Computed values

compound; symmetry; theory; result
Sc3Ti3FeSb2; P-62m, no. 189; PBEsol+DMFT; "largest lasting moment of a d shell in the paramagnet 0.463 μB; largest instantaneous moment of a d shell 1.841 μB; mass enhancement of the quasiparticles 1.227"
CsPS3; Immm, no. 71; PET-MAD-S 1.6 (machine-learned potential); volume 31.1 Å³ per atom